Calculated properties

When Ga in P-1 is calculated with r²SCAN, the bare intraband plasma frequency ħω_p is 10.81 eV, the minimum unscreened ħω_p over polarizations is 10.06 eV, the lowest plasmon energy is 13.76 eV, the plasmonic quality factor −ε<sub>1</sub>/ε<sub>2</sub> at 633 nm is 1.0, the solar absorptance of an opaque sample is 14 % and the visible light transmission (VLT) through a 10 nm film is 7 %.
We ran r²SCAN on the Ta-Mo-Pd compound Ta<sub>6</sub>MoPd in I4/mmm and found that its enthalpy of formation is -0.14 eV/atom.
When K2FeF5 in Pnma is calculated with r²SCAN+U shifted to the HSE06 gap, the lowest photon energy with direct absorption coefficient α<sub>dir</sub> ≥ 1 μm⁻¹ is 5.27 eV, the computed offset of the absorption onset above the band gap is 0.04 eV, the lowest photon energy with direct absorption coefficient α<sub>dir</sub> ≥ 10 μm⁻¹ is 6.29 eV, the α<sub>dir</sub>(589 nm) is 0.00 per μm and the theoretical maximum power conversion efficiency of a 0.5 μm thick solar cell from direct absorption is 0.0 %.
We ran r²SCAN on PdAuSe4 in C2/m and found that its plasma frequency is 4.83 eV, its root-mean-square Fermi velocity is 7.36 ×10⁵ m/s, its bulk resistivity × electron mean free path is 16.5 ×10⁻¹⁶ Ω m², its minimum unscreened plasma frequency is 3.02 eV, its plasma frequency along the direction where it is highest is 5.65 eV and its electrical resistivity times electron mean free path (ρ·λ) for transport along the best axis is 12.6 ×10⁻¹⁶ Ω m².
When Sn<sub>6</sub>AsSe<sub>3</sub>S<sub>2</sub> in C2/m is calculated with r²SCAN+rVV10, the interband ε<sub>2</sub> averaged over 800–2500 nm is 14.
When C<sub>15</sub>H<sub>10</sub>Br<sub>2</sub>N<sub>2</sub>O<sub>2</sub> in P-1 is calculated with r²SCAN+rVV10, the mean atomic volume is 11.2 Å³ per atom.
When the Nb-Rh-Pt compound NbRh<sub>4</sub>Pt<sub>4</sub> in I4/mmm is calculated with r²SCAN, the mean atomic volume is 14.7 Å³ per atom.
We ran r²SCAN on the W-Mo compound WMo<sub>5</sub> in C2/m and found that its Re(ε) at 633 nm is 3.8 and its imaginary permittivity ε″ at 633 nm is 31.
When ScZrPtZn in Pmmm is calculated with r²SCAN, the bare intraband plasma frequency ħω_p is 3.89 eV, the minimum unscreened ħω_p over polarizations is 3.31 eV, the lowest plasmon energy is 13.79 eV, the plasmonic quality factor −ε<sub>1</sub>/ε<sub>2</sub> at 633 nm is 0.26, the solar absorptance of an opaque sample is 44 % and the visible light transmission (VLT) through a 10 nm film is 32 %.
When BaSr<sub>2</sub>Te<sub>3</sub> (barium strontium telluride) in P-3m1 is calculated with r²SCAN+rVV10, the conduction-band effective mass parallel to the ab plane is 0.37 m0 and the electron effective mass along [001] is 0.38 m0.
We ran r²SCAN on Ni2AlSi in P4/mmm and found that its nickel 3d density of states at the Fermi energy per eV per nickel atom is 0.23, its aluminum 3p density of states at the Fermi energy per eV per aluminum atom is 0.18 and its silicon 3p density of states at the Fermi energy per eV per silicon atom is 0.15.
We ran r²SCAN on the V-Ru-Rh-Ga compound VRuRhGa in P4mm and found that its net spin moment is 0.29 μB per atom.
We ran r²SCAN+U on Rb<sub>4</sub>CoSi<sub>2</sub>O<sub>7</sub> in P-1 and found that its computed smallest direct gap is 2.92 eV.
We ran r²SCAN+rVV10 on AuGaCl<sub>5</sub> (gold gallium chloride) in C2/c and found that its average Bader charge of Au is 0.70 e, its average Bader charge of Ga is 1.64 e and its average Bader charge of Cl is -0.47 e.
When the W-Mo compound WMo<sub>7</sub> in R-3m is calculated with r²SCAN, the Im ε<sub>inter</sub> at ħω = 0.5 eV is 16, the Im ε<sub>inter</sub> at ħω = 0.75 eV is 19, the Im ε<sub>inter</sub> at ħω = 1 eV is 20, the Im ε<sub>inter</sub> at ħω = 1.25 eV is 18, the Im ε<sub>inter</sub> at ħω = 1.5 eV is 21 and the Im ε<sub>inter</sub> at ħω = 2 eV is 31.
We ran r²SCAN on La<sub>2</sub>AgAu<sub>4</sub>Ge<sub>3</sub> (lanthanum silver gold germanide) in P-4m2 and found that its electronic DOS at the Fermi energy is 0.48 per eV per atom.
We ran r²SCAN on the Ca-Zn-Ga compound Ca<sub>3</sub>Zn<sub>2</sub>Ga<sub>2</sub> in Pbcm and found that its Zn–Ga nearest-neighbor distance is 2.58 angstrom and its Ca–Ga nearest-neighbor distance is 3.08 angstrom.
When C<sub>11</sub>H<sub>9</sub>Cl<sub>2</sub>N<sub>3</sub>O in P-1 is calculated with r²SCAN+rVV10 shifted to the HSE06 gap, the refractive index at 589 nm in a direction 25° from the a axis is 1.71, the RI at 589 nm (21° from the c axis) is 1.83 and the principal refractive index at 589 nm approximately along b* is 1.88.
We ran HSE06 on AgPtO<sub>2</sub> (silver platinum oxide) in C2/m and found that its computed band-gap energy is 1.17 eV.
We ran r²SCAN shifted to the HSE06 gap on Ca<sub>2</sub>BiAlO<sub>6</sub> (calcium bismuth aluminum oxide) in P2<sub>1</sub>/c and found that its RI at 589 nm (7° from the c axis) is 2.12, its n<sub>b</sub>(589 nm) is 2.13 and its refractive index at 589 nm nearly normal to the bc plane is 2.13.
We ran r²SCAN+rVV10 shifted to the HSE06 gap on PtC<sub>10</sub>N<sub>2</sub>H<sub>8</sub>Cl<sub>2</sub>F<sub>2</sub> in P-1 and found that its refractive index at 589 nm in a direction 12° from the a axis is 1.67, its refractive index at 589 nm for light polarized at 27° to b is 1.95 and its RI at 589 nm (62° from the c axis) is 2.04.
We ran r²SCAN on K3MnS3 in P21/c and found that its Neel temperature is 26 K, its magnetic transition temperature (MFA) is 485 K, its Curie-Weiss temperature θ<sub>CW</sub> is -464 K, its magnon bandwidth W is 23 meV, its maximum magnon propagation speed is 14 km s⁻¹ and its minimum spin-wave velocity is 5.4 km s⁻¹.
We ran r²SCAN on Bi14O20(SO4) in Cm and found that its average Bader charge of Bi is 1.93 e, its average Bader charge of S is 4.03 e and its average Bader charge of O is -1.29 e.
When nickel hexachlorostannate (NiSnCl<sub>6</sub>) in P-31c is calculated with r²SCAN+U+rVV10, the average Bader charge of Ni is 1.17 e, the average Bader charge of Sn is 2.13 e and the average Bader charge of Cl is -0.55 e.